BaAl2ZrO6 in #155 was studied in SCAN (remark: doubtful: it includes the strain energy of another functional's geometry), where its heat of formation equals -3.2 eV per atom.